Calculated properties

optB88-vdW//rev-vdW-DF2 gives the reaction Ir(MeCp)(cod)* → Ir(cod)* + (MeCp)* on Ir(111) precovered with 1.2 (MeCp) per nm² (1.61 nm² cell, cod: 1,5-cyclooctadiene) (remark: the same calculation in rev-vdW-DF2 missed its lab check on clean surfaces' barriers; the path may rise further; only an estimate, as no saddle converged) an intrinsic activation energy of the surface step, from the adsorbed reactant of 1.45 eV.
rev-vdW-DF2 predicts that the loss of one H atom from adsorbed CH3OH to the Ru(0001) surface, leaving CH2OH* and H*, at a C2H5 precoverage of 5.9 per nm² (slab area 1.02 × 10⁻¹⁴ cm² per cell) (remark: this method missed its lab check on clean surfaces' barriers; the barrier may be too high, as the path starts above the reactants' lowest state) has an intrinsic activation energy of the surface step, from the adsorbed reactant of 1.17 eV, a reverse activation barrier from the separately adsorbed products of 0.96 eV and an energy of the activated complex relative to the reactant in the gas phase of 0.85 eV.
rev-vdW-DF2 gives the reaction MoCp(CO)2(NO)* → MoCp(CO)(NO)* + CO* on Mo(321) precovered with 6.6 CO per nm² (1.67 nm² cell) (remark: this method missed its lab check on clean surfaces' barriers; the saddle has no imaginary mode on a rigid slab) an intrinsic activation energy of the surface step, from the adsorbed reactant of 0.42 eV, an energy of the activated complex relative to the reactant in the gas phase of -4.57 eV and a coverage-induced shift of the transition-state energy from its clean-surface value, both relative to the gas phase of 1.25 eV.
rev-vdW-DF2 gives the reaction Rh(hfac)(CO)2* → Rh(CF3C(O)CC(CF3)O)(CO)2* + H* on Rh(100) (hfac: hexafluoroacetylacetonate) (remark: this method missed its lab check) an intrinsic activation energy of the surface step, from the adsorbed reactant of 1.14 eV and an energy of the activated complex relative to the reactant in the gas phase of -3.11 eV.
RPBE//rev-vdW-DF2 gives splitting of chemisorbed CH3CH into adsorbed CH3C and a hydrogen adatom on Al-terminated NiAl(100) an intrinsic activation energy of the surface step, from the adsorbed reactant of 1.45 eV.